With r2SCAN and HSE06, we obtain for Cl₄Gd₂S in C2/c a highest polar longitudinal frequency of 326 cm-1. With r2SCAN+U and HSE06, we obtain for gillespite-type CrO₁₀Si₄Sr a highest polar longitudinal frequency of 1286 cm-1. With r2SCAN and r2SCAN+rVV10, we obtain for C₂H₆BaN₈O₄ in C2/c a highest polar longitudinal frequency of 3576 cm-1. Calculations on CuInZrSe2S in Cmcm with DFT-r2SCAN yield a highest polar longitudinal frequency of 297 cm-1. With r2SCAN and r2SCAN+rVV10, we obtain for BBaS₃ in P1 a highest polar longitudinal frequency of 980 cm-1. With r2SCAN and r2SCAN+rVV10, we obtain for Ba₂Se₄Zr in I4/mmm a highest polar longitudinal frequency of 307 cm-1. With r2SCAN and HSE06, we obtain for F₂Fe₂OSe₂Sr₂ in I4/mmm a highest polar longitudinal frequency of 494 cm-1. Calculations on Ag₂Se₃Si in Cc with r2SCAN and r2SCAN+rVV10 yield a highest polar longitudinal frequency of 479 cm-1.